Calculated properties

Q: What does DFT (LDA) give for Li<sub>2</sub>Ba<sub>2</sub>ZrSe<sub>4</sub>S (#8) (remark: doubtful: it includes the strain energy of another functional's geometry)?
A: The energy of mixing from Li2Ba2ZrS5 and Li2Ba2ZrSe5 in the C2/m structure is 7.704 meV/atom.